amorphous SiO2 with 4.1 OH per nm², reaction [C4H9O3P]H* + MoOCl4 → [C4H9O3P]MoOCl3* + HCl at a full inhibitor layer of butylphosphonic acid (bound by BuPO3H2 + OH* → PC4H10O3* + H2O; 3.4 per nm²), less one molecule per cell,, 1.45 nm² cell by r²SCAN+rVV10 (remark: not checked against measurements; a chelated product may be lower; one patch of a glass that a learned potential made; the slab has a lower form) → reaction energy from the separated reactants to the separated products 0.79 eV
ZnInGaO4 in R3m, W on Ga's site by DFT (r2SCAN) (remark: the spin is unsure) → no. of unpaired e⁻ (charge +3) 0.0, no. of unpaired e⁻ (charge +2) 1, W site-projected magnetic moment inside the PAW augmentation sphere, defect charge +2 0.81 μ_B
CCCC* + C2* formation from open-chain C6* on the Ru(0001) slab, chain-C6: a chain of bare carbon atoms by harmonic transition-state theory on r²SCAN+rVV10//rev-vdW-DF2 (remark: the same calculation in rev-vdW-DF2 missed its lab check on barriers) → decadic logarithm of the forward rate coefficient in s⁻¹ at 200 °C -1.8, decadic logarithm of the forward rate coefficient in s⁻¹ at 300 °C 0.6, decadic logarithm of the forward rate coefficient in s⁻¹ at 400 °C 2.4, log10(k_rev/s⁻¹) at 300 °C, per site at unit coverages 0.4
clean Si(001)-(2×1) surface, band of the Si-H stretch of SiH bonded to two Cl and Ge (one mode per cell) at the reacting site after the step SiH2Cl2(g) → SiHCl2* + H* (at neighbouring atoms of two dimers in one row (bare Ge and bare Ge)), supercell cross-section 2.4 nm² by DFT-PBEsol (remark: the product may have lower forms) → ⟨d⟩ of the stretching bonds 1.494 Å
Mo(C2H4)Cp2Cl adsorbed on Mo(110) by rev-vdW-DF2 (remark: this method missed its lab check; some starts fell apart, so it may be short-lived) → formation energy w.r.t. Mo(s) + CH4(g) + HCl(g) + H2(g) 6.98 eV